DFT results

Crystal; Space group; experimental value; Functional; Formation energy from the elements [eV atom⁻¹]
hexagonal Hf₆FeTe₂; P6̄2m; -; DFT-r2SCAN; -0.4
orthorhombic VO₂; Pmma; VO2 (II): formation enthalpy = -721 kJ/mol, or -2.49 eV/atom (298 K); r2SCAN+U; -2.5
triclinic Cu₂RuWO₆; P1̄; -; DFT-r2SCAN; -1.4
tetragonal SF₂; P4₂/mnm; -; r2SCAN+rVV10; -0.6